Simulation summary

Compound & Space group & System & Theory & Result \\
\hline
PdIrNi2Ge2 & P-6m2 & - & HSE & enthalpy of formation -0.28 eV atom⁻¹ \\
trigonal ScSiTe3 & No. 162 & - & rVV10 & average electron effective mass 0.52 m_e \\
orthorhombic PtGe3S4 & No. 47 & - & GGA-PBEsol & near-Fermi-level density of states (DOS, window half-width ≈ 0.2 eV) 0.346 states/eV per atom \\
cubic Ir3Ru & No. 221 & using the FeIr3 cell parameters & r²SCAN & VRH Poisson's ratio 0.233; longitudinal sound velocity vl (polycrystalline) 6.053 km s⁻¹; vt (polycrystal) 3.572 km s⁻¹; θD from elastic constants 490.1 K \\